Compound  Space group  Theory  Result
Al6Ir5Rh  No. 65  DFT-r2SCAN  electron occupation of the 4d subshell per rhodium atom 8.5; barycentre of the filled part of the Rh 4d band referenced to the Fermi energy -3.83 eV; electron occupation of the 5d subshell per iridium atom 8.2; barycentre of the filled part of the Ir 5d band referenced to the Fermi energy -4.16 eV; electron occupation of the 3p subshell per aluminum atom 2.1; barycentre of the filled part of the Al 3p band referenced to the Fermi energy -5.62 eV
Co2CuIrSc4  No. 166  DFT-r2SCAN  electron occupation of the 3d subshell per scandium atom 2.0; barycentre of the filled part of the Sc 3d band referenced to the Fermi energy -2.13 eV; electron occupation of the 3d subshell per cobalt atom 7.8; barycentre of the filled part of the Co 3d band referenced to the Fermi energy -2.01 eV; electron occupation of the 5d subshell per iridium atom 8.1; barycentre of the filled part of the Ir 5d band referenced to the Fermi energy -3.04 eV
Ba2GaInPt6  No. 166  DFT-r2SCAN  electron occupation of the 5p subshell per barium atom 6.0; barycentre of the filled part of the Ba 5p band referenced to the Fermi energy -13.81 eV; electron occupation of the 5d subshell per platinum atom 9.1; barycentre of the filled part of the Pt 5d band referenced to the Fermi energy -2.95 eV; electron occupation of the 5s subshell per indium atom 1.3; barycentre of the filled part of the In 5s band referenced to the Fermi energy -6.39 eV
AuGe2La2  No. 12  DFT-r2SCAN  average QTAIM atomic volume of La 24.1 Å3; average QTAIM atomic volume of Au 26.8 Å3; average QTAIM atomic volume of Ge 25.8 Å3
BaPt2Si  No. 62  DFT-r2SCAN  imaginary dielectric function ε2 (interband only) at 3 eV 11; imaginary dielectric function ε2 (interband only) at 5 eV 5.9
Nb3RuZr2  No. 194  DFT-r2SCAN  bulk elastic modulus 164 GPa
YIr2GaSi  P4/nmm  DFT-r2SCAN  average QTAIM charge of Y 1.85 e; average QTAIM charge of Ir -1.77 e; average QTAIM charge of Ga 0.42 e; average QTAIM charge of Si 1.27 e
Br2HPu  No. 194  r²SCAN+rVV10  magnitude of ms(Pu) with SOC 4.13 μB
Zn(BF4)2  C2/c  r²SCAN+rVV10 shifted to the HSE06 gap  RI (589 nm, ⊥ bc plane) 1.37; RI at 589 nm (along c) 1.39; refractive index n along [010] at λ = 589 nm 1.39
FrCuNpSe3  Cmcm  r²SCAN+rVV10  electron occupation of the 3d subshell per copper atom 9.7; copper 3d band centre (filled states only, valence band top at zero) -1.75 eV; electron occupation of the 6d subshell per neptunium atom 2.4; electron occupation of the 5f subshell per neptunium atom 4.0; neptunium 5f band centre (filled states only, valence band top at zero) -0.77 eV; electron occupation of the 4p subshell per selenium atom 4.6
AsFeTe  No. 4  DFT-r2SCAN  electron DOS effective mass 6.3 m₀; CB effective density of states at 300 K 3.9e+20 per cm³; spacing of the two lowest CBs 0.00 eV; hole effective mass 2.9 m₀; density-of-states mass md* for holes 4.5 m₀; hole effective density of states (Nv) at 300 K 2.4e+20 per cm³
Au2Cu8Si  No. 12  DFT-r2SCAN  reflectance at a wavelength of 450 nm 54 %; reflectance at a wavelength of 550 nm 62 %; reflectance at a wavelength of 633 nm 74 %; reflectance at a wavelength of 650 nm 77 %
Ni8ScY3  No. 160  DFT-r2SCAN  average QTAIM charge of Y 1.49 e; average QTAIM charge of Sc 1.47 e; average QTAIM charge of Ni -0.74 e
Cs4GeSe4  P42/nmc  r²SCAN+rVV10 shifted to the HSE06 gap  ordinary index no at 589 nm (E ⊥ c) 2.11; RI at 589 nm (along c) 2.09
C12H8N2O4S  No. 15  r²SCAN+rVV10  E_f -0.04 eV/atom
Mn3Au5  P4/mmm  DFT-r2SCAN  Mn 3d partial density of states at the Fermi level per eV per Mn atom 0.27; Au 5d partial density of states at the Fermi level per eV per Au atom 0.056
CSbV3  No. 63  DFT-r2SCAN  intraband plasma frequency 2.31 eV; rms Fermi velocity ⟨v_F²⟩^(1/2) 2.19 ×10⁵ m/s; bulk resistivity × electron mean free path 22.1 ×10⁻¹⁶ Ω m²; lowest free-carrier plasma energy 1.19 eV; highest plasma frequency ωp in any direction 3.48 eV; best-axis ρλ 10.1 ×10⁻¹⁶ Ω m²
CuEuP  No. 194  DFT-r2SCAN  11 component of the elastic stiffness tensor in Voigt notation 181 GPa; 12 component of the elastic stiffness tensor in Voigt notation 41.6 GPa; 13 component of the elastic stiffness tensor in Voigt notation 43.5 GPa; 33 component of the elastic stiffness tensor in Voigt notation 115 GPa; 44 component of the elastic stiffness tensor in Voigt notation 51.3 GPa
Au5InPd6  No. 71  DFT-r2SCAN  maximum ρλ over the transport axes 14.8 ×10⁻¹⁶ Ω m²
KRbSe3Si  No. 12  r²SCAN+rVV10  effective mass of electrons 0.88 m₀
BaGaSb3  No. 9  DFT-HSE06  calculated minimum direct band gap 1.21 eV; calculated energy gap including spin-orbit interaction 1.01 eV; calculated direct band gap with SOC 1.01 eV
Mn2TaS6  C2/m  r²SCAN+rVV10  E_f -0.91 eV/atom
SrPTe3  P21/c  r²SCAN+rVV10  ΔE_hull 32 meV/atom; E_coh 3.38 eV/atom; density ρ 5.08 g/cc; formation enthalpy with spin-orbit coupling -0.781 eV/atom
BeCaN4Pu2  No. 63  DFT-r2SCAN  DOS(EF) 0.14 per eV per atom
B2BaCaPt8  No. 191  DFT-r2SCAN  11 component of the elastic stiffness tensor in Voigt notation 220 GPa; 12 component of the elastic stiffness tensor in Voigt notation 145 GPa; 13 component of the elastic stiffness tensor in Voigt notation 128 GPa; 33 component of the elastic stiffness tensor in Voigt notation 307 GPa; 44 component of the elastic stiffness tensor in Voigt notation 54.2 GPa
MoRh9Sc2  No. 123  DFT-r2SCAN  DOS(EF) 0.89 per eV per atom
In2MgSrZn2  No. 164  DFT-r2SCAN  reflectance at a wavelength of 450 nm 67 %; reflectance at a wavelength of 550 nm 64 %; reflectance at a wavelength of 633 nm 62 %; reflectance at a wavelength of 650 nm 62 %
AuPd4Sc5  No. 123  DFT-r2SCAN  DOS(EF) 0.67 per eV per atom
C6H4Cl2CuN2  No. 14  r²SCAN+rVV10  electron occupation of the 3d subshell per copper atom 9.3; copper 3d band centre (filled states only, valence band top at zero) -2.25 eV; electron occupation of the 2p subshell per carbon atom 2.6; carbon 2p band centre (filled states only, valence band top at zero) -5.25 eV; electron occupation of the 2p subshell per nitrogen atom 3.5; nitrogen 2p band centre (filled states only, valence band top at zero) -4.31 eV
GeIrPt  No. 216  DFT-r2SCAN  minimum iridium–germanium bond distance d_min 2.50 angstrom; minimum platinum–germanium bond distance d_min 2.50 angstrom
K3Te8Y3Zr  No. 166  r²SCAN+rVV10  E_f -1.52 eV/atom
K3PuSe6Y2  No. 12  r²SCAN+rVV10 shifted to the HSE06 gap  calculated onset–gap separation (E_onset − E_gap) 0.74 eV; lowest photon energy with direct absorption coefficient α_dir ≥ 10 μm⁻¹ 4.17 eV; direct absorption coefficient at 589 nm 0.00 per μm; ideal PCE at 0.5 μm absorber thickness (direct transitions only) 3.1 %